Calculated properties

HSE06 on r2SCAN geometries gives an In atom (bonded to 5 O at 2.05 to 2.34 Å) in amorphous InGaZnO4 (cooled at 270 K/ps) (defect-free, quenched sample 5) (remark: such values missed their lab check, which had only other elements; a learned potential made the glass) a ¹¹⁵In NMR quadrupolar coupling parameter C_Q of 165 MHz.